Computed values

PBE+D3(BJ) predicts that BiCl3 (C2/m) (on the lattice of BiBr3) has a lowest Γ-point phonon frequency excluding acoustic modes (imaginary reported as negative) of 36.49 cm^-1, a direction-averaged optical dielectric constant of 3.502 and a n_avg (long-wavelength limit, mean over directions) of 1.871. PBEsol gives L12-ordered Fe₃Pt (+2% biaxial strain in the (001) plane) a calculated band gap of 0.0 eV. PBEsol predicts that an atomically thin sheet of copper tungsten sulfide (+4% uniaxial strain in its plane, at right angles to a shortest lattice vector, other dimensions held) (remark: without LO-TO splitting) has a highest-frequency Γ mode without LO–TO splitting of 452 cm^-1. r²SCAN gives PbGeSi₂O₈ (No. 5) (remark: doubtful) a hole effective mass (harmonic mean over directions) of 3.705 mₑ. PBE predicts that ScHf₂TaO₈ (No. 82) (+3% biaxial strain in the (001) plane, other dimensions held) has a calculated band gap of 3.6 eV. HSE06@PBE gives HfSnSSe3 (P3m1) (+1.5% biaxial strain in the (0001) plane) a calculated Eg^dir of 1.769 eV. MACE-MPA-0 (machine-learned potential) gives CsAuC₂N₂ (No. 148) a lowest Γ-point phonon frequency excluding acoustic modes (imaginary reported as negative) of 19.58 cm^-1. PBEsol predicts that Li8GeO6 (P63cm) (-0.5% uniaxial strain along [1-100]) has a calculated band gap of 3.6 eV. PBEsol predicts that an atomically thin sheet of BiSb₃Te₆ (+2% biaxial strain in its plane) has an elastic strain energy of 5.490 meV/atom and an average in-plane stress σ2D (+ tensile, − compressive) of 1.382 N/m. vdW-DF-cx gives ordered Hf₀.₂₅Ti₀.₇₅Si (No. 6) a volume of 15 A^3/atom. GW (G₀W₀@PBE) gives ScGaO3 (R3c) (-1% uniaxial strain along [0001]) a calculated Eg^dir of 5.655 eV. LDA gives Au4InBi (R3) a lowest Γ-point phonon frequency excluding acoustic modes (imaginary reported as negative) of -27.31 cm^-1.